First-principles data

magnesium oxide, (Sc_Mg + Sc_Mg) complex, charge +1, spin 1/2, about D2h symmetry, nucleus: Sc with 6 O at 2.11 to 2.17 Å, part of the defect and with the most spin, mean of 2 alike; DD-PBE0 on HSE06 geometries (remark: transition-metal guests' couplings missed their lab check; the orbital term is left out, and may be large); isotropic ⁴⁵Sc hyperfine coupling constant A_iso: -52.0 MHz; axial anisotropic part b of the scandium-45 hyperfine tensor (A∥ = a + 2b): -20.7 MHz
wurtzite AlN (P63mc), C on N's site next to Sc on Al's site, charge 0, spin 1/2, about C3v symmetry, nucleus: Sc with 3 N at 2.04 to 2.05 Å and 1 C at 2.12 Å, part of the defect, 2.12 Å from the atom with the most spin; DD-PBE0 on HSE06 geometries (remark: transition-metal guests' couplings missed their lab check); isotropic ⁴⁵Sc hyperfine coupling constant A_iso: 298 MHz; axial anisotropic part b of the scandium-45 hyperfine tensor (A∥ = a + 2b): 32.3 MHz
HfO2 (Pca21), Sc on Hf's site next to Ti on Hf's site, charge 0, spin 1/2, about C1 symmetry, nucleus: Sc with 7 O at 2.05 to 2.38 Å, part of the defect, 2.38 Å from the atom with the most spin; HSE06 (remark: transition-metal guests' couplings missed their lab check; a lower, rearranged state exists; the electron may be partly the host's own); isotropic ⁴⁵Sc hyperfine coupling constant A_iso: -6.76 MHz; axial anisotropic part b of the scandium-45 hyperfine tensor (A∥ = a + 2b): 0.78 MHz
4H-silicon carbide (P6₃mc, No. 186), (Sc_Si + V_C) complex, 4H polytype, charge 0, spin 1/2, on the hexagonal site of C and the quasi-cubic site of Si, about Cs symmetry, nucleus: Sc with 4 C at 2.13 to 2.91 Å, part of the defect, 2.84 Å from the atom with the most spin; HSE06 (remark: transition-metal guests' couplings missed their lab check); isotropic ⁴⁵Sc hyperfine coupling constant A_iso: 7.55 MHz; axial anisotropic part b of the scandium-45 hyperfine tensor (A∥ = a + 2b): 13.2 MHz